Calculated properties

We ran rSCAN on cubic tungsten(VI) sulfide (space group No. 221) (remark: doubtful: it includes the strain energy of another functional's geometry) and found that its energy relative to the P4/nmm structure is 88.42 meV/atom.
We ran WC on tetragonal Pb2SSe (space group No. 129) (starting structure Pmn2_1) (remark: doubtful: it includes the strain energy of another functional's geometry) and found that its energy relative to the P4/nmm structure is -1.46 meV/atom.
When tetragonal WO3 (space group P4/ncc) is calculated with PBEsol (remark: doubtful: it includes the strain energy of another functional's geometry), the energy relative to the P4/nmm structure is -1.06 meV/atom.
We ran PBEsol on rhombohedral yttrium oxide fluoride (space group No. 166) (C2/m starting geometry) and found that its energy relative to the P4/nmm structure is -12.04 meV/atom.
When L11 NiCu is calculated with SevenNet-0 (machine-learned potential), the energy relative to the P4/nmm structure is 8.60 meV/atom.